First-principles data

Si0.7Ta0.3O2.15 deposited on InP
functional: r²SCAN with hybrid band edges
remark: a learned potential made the glass; this method failed its lab check
conduction band offset (insulator minus the semiconductor): 2.918 eV
valence band offset (barrier for holes from the semiconductor into the insulator): 3.788 eV

Si(001)/HfSi interface, with Ca segregation
functional: r²SCAN with HSE06 band edges
remark: this method failed its lab check
Φ_Bn: 0.25 eV
Φ_Bp: 0.87 eV

film of rhombohedral LiPb(11-20) on tetragonal CdZnTe2(112) [zincblende (110)]
functional: r²SCAN+rVV10 with HSE06 band edges
remark: this method failed a lab check: a barrier's change between two metals on one substrate
Φ_Bn: 0.70 eV
Φ_Bp: 0.83 eV

film of orthorhombic Cu3Sn(001) on orthorhombic CoAsS(120)
functional: r²SCAN+rVV10 with HSE06 band edges
remark: this method failed a lab check: a barrier's change between two metals on one substrate
Φ_Bn: 0.82 eV
Φ_Bp: 0.96 eV

AlP(001)/ScNiGa2 interface
functional: r²SCAN with HSE06 band edges
remark: this method failed its lab check
Φ_Bn: 0.49 eV
Φ_Bp: 1.77 eV

Cmc21 MoP2(010) on Fm-3m NaF(100)
functional: r²SCAN+rVV10 with HSE06 band edges
remark: this method failed a lab check: a barrier's change between two metals on one substrate
Φ_Bn: 5.11 eV
Φ_Bp: 3.73 eV

monolayer HfS2 on VTe2
functional: r²SCAN+rVV10 with HSE06 band edges
remark: this method failed a lab check: a barrier's change between two contacts, against spectra
Φ_Bn: 0.274 eV
Φ_Bp: 1.779 eV

film of hexagonal Tc(10-10) on orthorhombic CdP2(100)
functional: r²SCAN+rVV10 with HSE06 band edges
remark: this method failed a lab check: a barrier's change between two metals on one substrate
Φ_Bn: 0.81 eV
Φ_Bp: 1.31 eV